Crystal	Symmetry	System	Functional	Remark	Result
carbon	Fd-3m, cubic	As–N complex (As_C–N_C), lowest-energy structure taken separately for each charge	DFT-HSE06	-	(+1/0) charge transition level above the VBM at -1.5% hydrostatic volume change 2.907 eV; (+1/0) charge transition level above the VBM at +1.5% hydrostatic volume change 2.913 eV; (+1/0) transition level above the valence band maximum under -2% biaxial (001) in-plane strain, for the lowest-energy orientation 2.362 eV; (+1/0) transition level above the valence band maximum under +2% biaxial (001) in-plane strain, for the lowest-energy orientation 2.480 eV; ε(+1/0) − E_VBM for the lowest-energy orientation under [110] uniaxial stress at -1% strain 2.691 eV; ε(+1/0) − E_VBM for the lowest-energy orientation under [110] uniaxial stress at +1% strain 2.771 eV
alpha-quartz silica	P3221, trigonal	C-on-Si substitution, lowest-energy structure taken separately for each charge	DFT-HSE06	the supercell may bias an open shell's anisotropy; not checked against measurements	(+1/0) charge transition level above the VBM at -1.5% hydrostatic volume change 0.903 eV; (+1/0) charge transition level above the VBM at +1.5% hydrostatic volume change 1.020 eV; Fermi level above EV at which the stable charge state changes between +1 and 0, with -2% biaxial strain in the (001) plane 0.850 eV; Fermi level above EV at which the stable charge state changes between +1 and 0, with +2% biaxial strain in the (001) plane 1.075 eV; ε(+1/0) − E_VBM for the lowest-energy orientation under [100] uniaxial stress at -1% strain 0.968 eV; ε(+1/0) − E_VBM for the lowest-energy orientation under [100] uniaxial stress at +1% strain 0.982 eV
3C-SiC	F-43m	Si on C's site, in its lowest form at each charge	DFT-HSE06	not checked against measurements	(+1/0) charge transition level above the VBM at -1.5% hydrostatic volume change 0.377 eV; (+1/0) charge transition level above the VBM at +1.5% hydrostatic volume change 0.335 eV; (+1/0) transition level above the valence band maximum under -2% biaxial (001) in-plane strain, for the lowest-energy orientation 0.396 eV; (+1/0) transition level above the valence band maximum under +2% biaxial (001) in-plane strain, for the lowest-energy orientation 0.228 eV; ε(+1/0) − E_VBM for the lowest-energy orientation under [110] uniaxial stress at -1% strain 0.358 eV; ε(+1/0) − E_VBM for the lowest-energy orientation under [110] uniaxial stress at +1% strain 0.332 eV